substitutional P atom in the top layer of Pd(100) by RPBE on rescaled rev-vdW-DF2 geometries (remark: the same calculation in rev-vdW-DF2 missed its lab check on pure metals) => formation energy of substitutional P at the Pd site relative to PH₃(g) − 3/2 H₂(g) and Pd(s) -1.60 eV, segregation energy ΔE_seg referenced to a like site 3.9 Å beneath the surface (negative values favour this site) -0.81 eV